When an In atom (neighbours O at 2.03, 2.10, 2.14, 2.19 and 2.24 Å; nearest metal Zn at 2.90 Å) in amorphous In-Zn mixed oxide with a molar In-to-Zn ratio of 1:3 (quenched structure 3, no defects) is calculated with r2SCAN ΔSCF (remark: not checked against measurements; a learned potential made the glass), the In 3d core-level shift (CLS) from the mean In binding energy in the pristine film is 0.01 eV.
We ran HSE06 hybrid DFT on vanadium at a substitutional site in diamond cubic silicon (Fd-3m) (remark: this method missed its lab check) and found that its upper limit of the stable charge-state range is 0.00 e and its lowest stable net charge is -1 e.